Computed values

* tetragonal (P42/nmc) Hf0.5Zr0.5O2 with Al on 6.25% of the cation sites and compensating vacancies on 1.56% of the O sites, clamped to the polar phase's (001) plane at 0% biaxial strain, in its own lowest orientation, one quasi-random Hf15Zr15Al2O63 cell: HSE06 on r2SCAN+rVV10 geometries (remark: the same calculation in r2SCAN+rVV10 missed its lab check; the tetragonal cell is distorted, and is tetragonal only on average) total energy relative to the ferroelectric orthorhombic (Pca2_1) film 13.2 meV per formula unit
* α-cristobalite SiO2(101) at a single-silanol coverage of 4.9 groups/nm², etch step (*O)3Si(NH2) + HCl(g) → (*O)3SiCl + NH3(g) (HCl replacing NH2), periodic slab with a lateral area of 1.63 nm²: RPBE//r2SCAN+rVV10 (remark: not checked against measurements) reaction energy from separated reactants to separated products -0.26 eV, reaction energy before product desorption (relative to isolated reactants) -0.17 eV, E_des of the gaseous product -0.10 eV
* Hf0.5Zr0.5O2 in the tetragonal P42/nmc structure with Sr replacing 3.12% of the cations, charge-balanced by vacancies on 1.56% of the O sites, ε_xx = ε_yy = -2% referred to the polar phase's (001) plane, this phase's own lowest-energy orientation, one SQS realization, Zr16Hf15SrO63: r2SCAN+rVV10 (remark: not checked against measurements) short lattice constant of the pseudocubic cell 4.945 Å, intermediate pseudocubic lattice parameter 5.156 Å, longest pseudocubic lattice constant 5.214 Å
* interstitial Ti inside the layer in free-standing monolayer 2H-WS2: r2SCAN+rVV10 (remark: the same atoms are lower as another defect; not checked against measurements) binding energy of the free neutral atom to the sheet (positive if bound) 0.65 eV
* interstitial hydrogen in amorphous gallium zinc oxide (Ga:Zn = 1:1), q = +1, H attached to an O that binds Zn at 1.96 Å, 2.04 Å and 2.12 Å, with the second-nearest O 1.9 Å from H: r2SCAN (remark: a learned potential made the glass; this method's wavenumbers just missed their lab check) harmonic O–H stretch wavenumber 3467 cm-1, r(O–H) 0.979 Å, net charge on H by Bader partitioning 0.60 e
* bare Rh(111), intact adsorbed AsH3, coverage 1.01 per nm²: r2SCAN on r2SCAN+rVV10 geometries (remark: at best metastable, as a reacted form is lower) work function with the adsorbate present 4.45 eV
* unimolecular decomposition of NbF2(g) to NbF(g) and F(g): PBE0-D3(BJ)//ωB97X-D3(BJ) (remark: not checked against measurements) energy required to break the bond at T = 0 K 6.45 eV
* amorphous indium gallium zinc oxide with an atomic ratio of In:Ga:Zn = 3:2:1, 24 Ga atoms, defect-free, melt-quenched sample 1: r2SCAN (remark: not checked against measurements; a learned potential made the glass) initial-state contribution to the gallium 1s binding-energy shift, averaged over the 16 atoms bonded to 4 O and referenced to the average of all gallium atoms 0.05 eV, initial-state contribution to the gallium 1s binding-energy shift, averaged over the 8 atoms bonded to 5 O and referenced to the average of all gallium atoms -0.11 eV
* elementary step CH3C(CH)N* + O* → CH3C(C)N* + OH* on Mo(321): rev-vdW-DF2 (remark: this method missed its lab check) transition-state energy relative to the separately adsorbed reactants 1.34 eV
* monolayer SnSe in the SnS structure, under +4% uniaxial strain along the zigzag direction, armchair lattice constant fixed, relaxed from a polar initial structure: r2SCAN+rVV10 (remark: not checked against measurements) length of the armchair lattice vector 4.481 Å, lattice constant along the zigzag direction 4.343 Å, thickness measured from the bottom atomic plane to the top atomic plane 2.85 Å, cation off-centering along the armchair direction 0.399 Å, in-plane polarization P_2D 293 pC/m, Z_eff per metal atom over its polar displacement 4.5 e
* one K atom on suspended single-layer 1H-MoS2 with one O substituting for S on the upper side, landing site when arriving from above, periodic 81-atom sheet: r2SCAN+rVV10 (remark: the spin state depends on the k-mesh) absolute HOMO level on the vacuum scale, atom side -3.71 eV, lowest unoccupied molecular orbital (LUMO) energy with respect to the vacuum on the atom's side of the sheet -3.64 eV
* amorphous InGaZnO4 (cooled at 3 K/ps), O atom (neighbours Ga at 1.88 Å (which has 4 O), In at 2.19 Å (7 O), In at 2.19 Å (6 O); 3.26 Å from the defect) at an O vacancy holding one H (charge +1; as H on metal; the missing O was bonded to 2 Ga and 1 Zn; nearest metals Ga at 1.7 Å, Zn at 1.8 Å, Ga at 2.1 Å, Zn at 3.6 Å and In at 3.6 Å): LAK on r2SCAN geometries (remark: such values missed their lab check; a learned potential made the glass; includes a lasting rearrangement of the glass) ¹⁷O quadrupolar coupling constant C_Q 1.79 MHz, EFG tensor asymmetry 0.51